orthorhombic Ga2Rh2Sr (No. 70), electrons as charge carriers
functional: HSE06+SOC
max. power factor/τ (T = 300 K): 75 ×10¹⁰ W/(m K² s)
max. power factor/τ (T = 600 K): 150 ×10¹⁰ W/(m K² s)
max. power factor/τ (T = 900 K): 180 ×10¹⁰ W/(m K² s)

cubic silicon dicarbodiimide (No. 224), p-type carriers
functional: r2SCAN+SOC
Seebeck coefficient at 600 K and a carrier concentration of 1e+18 cm⁻³: 775 uV/K
Seebeck coefficient at 600 K and a carrier concentration of 1e+19 cm⁻³: 577 uV/K
Seebeck coefficient at 600 K and a carrier concentration of 1e+20 cm⁻³: 378 uV/K
Seebeck coefficient at 600 K and a carrier concentration of 1e+21 cm⁻³: 179 uV/K